| Crystal | Symmetry | Case | Functional | Result | experiment |
|---|---|---|---|---|---|
| CsRbK2Pd2P4 | Amm2 | (010) surface | r2SCAN+rVV10 | surface energy σ 0.50 J/m^2 | - |
| Ag2MgO4 | No. 88 | - | r2SCAN with independent particles and HSE06's gap, at 589 nm | birefringence Δn at 589 nm for a photon energy below the direct gap 0.368; index of refraction at λ = 589 nm (if hν is below the direct bandgap) 3.18 | - |
| Cd3BeS4 | No. 121 | - | Boltzmann equation in the hybrid HSE06 | off-diagonal share of the lattice thermal conductivity at 300 K in an HSE06 BTE calculation 1.21 %; κ_ph anisotropy ratio (max/min, 300 K, HSE06-BTE) 1.09; lattice contribution to the thermal conductivity at 300 K, minimized over direction (Boltzmann equation, HSE06 hybrid functional) 7.02 W/m·K; average phonon broadening relative to mode frequency at 300 K from the BTE with the HSE06 hybrid functional 1.23 %; average lattice thermal conductivity at 300 K (HSE06) 7.4 W/m·K | - |
| AgRh2Ir3Sb4Te2Se6 | No. 147 | - | r2SCAN+rVV10 | volume 20.8 A^3/atom | - |
| MgZn2N2 | P-3m1 | - | G0W0 with spin-orbit coupling | computed band gap 1.54 eV | - |
| Rb2WO2F4 | No. 8 | temperature: 300 | Boltzmann equation in r2SCAN | r2SCAN direction-averaged lattice thermal conductivity κ_L at 300 K 0.70 W/m·K; smallest principal value of the lattice thermal conductivity tensor at 300 K from the Boltzmann transport equation with r²SCAN 0.62 W/m·K; κ_L,max/κ_L,min at 300 K (r2SCAN, BTE) 1.18; r2SCAN Boltzmann-equation mean phonon linewidth relative to frequency at 300 K 7.20 %; off-diagonal share of the lattice thermal conductivity at 300 K from r2SCAN Boltzmann transport 25.00 % | - |
| AgNbO3 | No. 161 | - | r2SCAN meta-GGA | density 6.73 g/cm³; energy relative to competing phases 16 meV/atom; cohesive energy (E_coh) 5.63 eV atom⁻¹ | AgNbO3 (phase not stated): density = 6.8 g/cm³ (theoretical (X-ray) density) |
| Ba2YSb3Te8 | P21/m | - | r2SCAN+rVV10 | magnetic moment per atom 0.00 μB/atom | - |